r2SCAN + SOC run on C12H15N3O4 [P1] finished: valence-band spin-splitting energy = 0.00 meV, conduction-electron spin splitting = 0.00 meV
r2SCAN + SOC run on triclinic (H3O)ReO4 [P-1] finished: valence-band spin-splitting energy = 0.00 meV, α (VB spin splitting) = 0.00 eV Å, conduction-electron spin splitting = 0.00 meV, spin-splitting coefficient α for conduction electrons = 0.00 eV Å
r2SCAN + SOC run on monoclinic tetrapotassium divanadate (K4V2O7) [C2/m] finished: valence-band spin-splitting energy = 0.00 meV, α (VB spin splitting) = 0.00 eV Å, conduction-electron spin splitting = 0.00 meV, spin-splitting coefficient α for conduction electrons = 0.00 eV Å
r2SCAN + SOC run on C3H8N10O4 [P-1] finished: valence-band spin-splitting energy = 0.00 meV, α (VB spin splitting) = 0.00 eV Å, conduction-electron spin splitting = 0.00 meV, spin-splitting coefficient α for conduction electrons = 0.00 eV Å
r2SCAN + SOC run on K2NaInBr6 [P21/c] finished: valence-band spin-splitting energy = 0.00 meV, α (VB spin splitting) = 0.00 eV Å, conduction-electron spin splitting = 0.00 meV, spin-splitting coefficient α for conduction electrons = 0.00 eV Å
r2SCAN + SOC run on monoclinic C10H16CdN6NiO2 [C2/c] finished: valence-band spin-splitting energy = 0.00 meV, α (VB spin splitting) = 0.00 eV Å, conduction-electron spin splitting = 0.00 meV, spin-splitting coefficient α for conduction electrons = 0.00 eV Å
r2SCAN + SOC run on orthorhombic C5H4O3N2 [Cmc21] finished: valence-band spin-splitting energy = 0.00 meV, conduction-electron spin splitting = 0.00 meV
r2SCAN + SOC run on orthorhombic barium lead oxide (BaPbO3) [Imma] finished: valence-band spin-splitting energy = 0.00 meV, α (VB spin splitting) = 0.00 eV Å, conduction-electron spin splitting = 0.00 meV, spin-splitting coefficient α for conduction electrons = 0.00 eV Å